First-principles data

formula  space group  system  functional  result  measured
rock-salt InSe  -  -  r2SCAN  incompressibility 57 GPa  bulk modulus = 51.2 GPa (rock-salt, high-pressure phase, equation of state extrapolated to zero pressure, powder XRD)
ordered Hf0.5Ti0.5Nb2  No. 38  1/1 superlattice  r2SCAN  mean Hf–neighbor distance (14 nearest neighbors) 3.103 Å  -
CoNi3Se4  No. 215  -  MGGAC  calculated band-gap energy 0.0 eV  -
CeSnO4  P4/mmm  1 + 1 superlattice  r2SCANh  volume 12 Å3/atom  -